{"compound": "NiSnN₂", "space_group": "P3m1, trigonal", "method": "DFT (r2SCAN)", "DOS within ~0.2 eV of E_F [states/eV per atom]": 0.552, "Fermi velocity averaged over the Fermi surface [10⁵ m/s]": 3.250}
{"compound": "Hf₃SnSe₄Te₄", "system": "two-dimensional (2D) nanosheet", "method": "DFT (LDA)", "remark": "doubtful", "DOS within ~0.2 eV of E_F [states/eV per atom]": 0.207}
{"compound": "Ti₄NbN₅", "space_group": "R3̄m, rhombohedral", "method": "LAK", "DOS within ~0.2 eV of E_F [states/eV per atom]": 0.370}
{"compound": "TaTiRu₂Rh₂Co₂", "space_group": "Pmmm, orthorhombic", "system": "(001) biaxial strain, ε_∥ = +2.4%, ε_⊥ = 0", "method": "DFT-PBEsol", "DOS within ~0.2 eV of E_F [states/eV per atom]": 1.093, "E_strained − E_unstrained [meV per atom]": 26.02, "average in-plane normal stress (+ tensile, − compressive) [GPa]": 12.91}
{"compound": "Rh₂Au₂CS", "space_group": "P4mm, tetragonal", "method": "rev-vdW-DF2", "DOS within ~0.2 eV of E_F [states/eV per atom]": 0.398}
{"compound": "Ge₅Sn", "space_group": "I4̄m2, tetragonal", "method": "DFT-PBE", "remark": "doubtful", "DOS within ~0.2 eV of E_F [states/eV per atom]": 0.057}
{"compound": "Ag₅PBr₂", "space_group": "R3̄m, rhombohedral", "method": "DFT-PBEsol", "DOS within ~0.2 eV of E_F [states/eV per atom]": 0.179}
{"compound": "BaNi4PbSi2", "space_group": "P-6m2", "method": "DFT-PBE", "DOS within ~0.2 eV of E_F [states/eV per atom]": 0.699}